Calculated properties

crystal  symmetry  functional  remark  energy of mixing from Na2PbGeSe4 and Na2PbGeTe4 in the Cm structure [meV/atom]
Na2PbGeTe2Se2  Fmm2  HSE06 hybrid DFT  doubtful: it includes the strain energy of another functional's geometry  -1.928